Computed values

compound; system; theory; remark; result
methylated a-SiO2 representing SiOCH, with surface densities of 2.8 nm⁻² for Si-CH3 and 1.4 nm⁻² for OH; reaction O-H* + HfCp(NMe2)3 → O-Hf(C5H5)(NMe2)2* + HNMe2 (HfCp(NMe2)3 = (cyclopentadienyl)tris(dimethylamido)hafnium), 1.45 nm² supercell, gas pressure 10 Pa; transition-state theory on r2SCAN+rVV10; "this method missed its lab check on sticking probabilities; one patch of a glass that a learned potential made; the slab may have a lower form"; "Arrhenius activation energy for reaction from the adsorbed state (250 °C) 0.08 eV; log10 of the attempt frequency for reaction from the adsorbed state in s⁻¹ at 250 °C 12.5; log10[k(250 °C)/s⁻¹] for the adsorbed precursor state reacting 11.8; log10 of the reverse rate constant in s⁻¹ at 250 °C 3.1; log10 of the reaction probability per impingement at T = 250 °C 0.0"
an isolated pair of neutral Br and Sn atoms; lowest electronic state found, positive if the Sn end is positive; scalar-relativistic r2SCAN; -; "μ(R = 0.7 Å) -3.13 D; μ(R = 0.8 Å) -2.98 D; μ(R = 0.9 Å) -2.50 D; μ(R = 1 Å) -2.39 D; μ(R = 1.1 Å) -2.47 D; μ(R = 1.2 Å) -2.59 D"
amorphous phase of In-Ga-Zn-O with 3:1:2 cation stoichiometry; "O atom (bonded to 1 In, 1 Ga and 1 Zn; 2.00 Å from the defect) at interstitial H (charge -1; as a hydroxyl; nearest metals Zn at 2.5 Å, Ga at 2.9 Å, In at 2.9 Å, Ga at 2.9 Å and In at 3.0 Å)"; HSE06 on r2SCAN geometries; "such values missed their lab check; a learned potential made the glass; it may ionize in a larger cell; metals trap two of the electrons, and in HSE06 such forms are almost never as stable as charge +1"; ¹⁷O quadrupole coupling C_Q (eQV_zz/h) -4.49 MHz
gas-phase reaction InCpMe2 → InCpMe + Me; -; a collision-limit estimate on r2SCAN-D4//PBE0-D3(BJ); not checked against measurements; "log10 of the upper-bound first-order rate constant (s⁻¹) in the high-pressure limit at 200 °C -5.4; log10 of the upper-bound first-order rate constant (s⁻¹) in the high-pressure limit at 300 °C -1.2; log10 of the upper-bound first-order rate constant (s⁻¹) in the high-pressure limit at 400 °C 1.8"
the gas-phase reaction Be(NEtMe)2 → Be(NEtMe) + NEtMe; -; ωB97M-V//PBE0-D3(BJ); not checked against measurements; "DH_298 (bond dissociation enthalpy) 442.3 kJ/mol; Gibbs energy change on reaction at 298 K and 1 bar 385 kJ/mol; Gibbs energy change on reaction at 500 K and 1 bar 344 kJ/mol; Gibbs energy change on reaction at 700 K and 1 bar 303 kJ/mol"
diffusion of the N vacancy along the (10-11) twin boundary in WC-type TaN; -; r2SCAN meta-GGA; not checked against measurements; "migration barrier along [1-210] 2.07 eV; migration barrier along [10-1-2] 3.83 eV; lowest-direction migration energy relative to bulk -2.24 eV; migration barrier in the easiest direction minus the bulk's, plus the segregation energy -3.60 eV"
polar orthorhombic HfO2 with Ce substituting for 6.25% of the cations; biaxially strained (0%) (001) film, one Hf30Ce2O64 special quasi-random supercell, monodomain state, direction 1 the long axis and direction 3 the polar axis, with P measured from fluorite; DFT-LDA; not checked against measurements; "C11 414 GPa; C22 410 GPa; C33 394 GPa; C23 143 GPa; C13 136 GPa; C12 171 GPa"
H-covered Si(001)-2×1; "reaction BCl3(g) + H* → BCl2* + HCl(g) (exchange with a surface group; the two bonds swap partners) at a surface Ge atom next to Ge, 2.36 nm² cell"; transition-state theory on ωB97M-V//r2SCAN+rVV10 with a CCSD(T) cluster correction; not checked against measurements; log10[k(800 °C)/s⁻¹], starting from the adsorbed state 5.0
GaN; H_i–N_i pair, charge +1, spin 1/2, about C1 symmetry, nucleus: Ga with 4 N at 1.95 to 1.97 Å, 2.91 Å from the atom with the most spin; HSE06 hybrid DFT; -; "nuclear quadrupole coupling constant (NQCC) of gallium-69 -4.03 MHz; nuclear quadrupole coupling asymmetry η 0.44; ∫(ρ↑ − ρ↓) dV over the atom's Voronoi cell 0.002 electrons; integrated s spin density inside the atomic PAW sphere -0.001 electrons; l = 1 component of the spin population in the atom's PAW sphere -0.001 electrons; integrated d spin density inside the atomic PAW sphere 0.001 electrons"
pristine NiAl (110) facet; Ta atom (bonded to 5 Cl, and to Ni of the surface) of intact adsorbed TaCl5, θ = 1.08 nm⁻²; r2SCAN+rVV10; -; "min. Ta-Cl bond distance 2.37 Å; longest Ta–Cl bond length 2.44 Å; distance from adsorbate Ta to the bonded surface Ni atom 2.41 Å; vertical distance above the highest heavy atom of the adsorbate-free surface 2.3 Å"
gaseous Hf(SiCl3)Cl3; -; ωB97X-D3(BJ); -; dipole moment μ 1.22 D
the reaction Si3H8* → SiH3SiH2* + SiH3* on Ru/Si-terminated CsCl-type RuSi(110); -; harmonic transition-state theory on r2SCAN+rVV10//rev-vdW-DF2; "the same calculation in rev-vdW-DF2 missed its lab check on barriers; a bond is so stretched that an adsorbate may be little more than its pieces; the barrier may be too low, as DFT didn't follow the whole path; it probably has a faster way to split"; lg(k_rev/s⁻¹) at 300 °C, site-normalised, unit coverages 1.8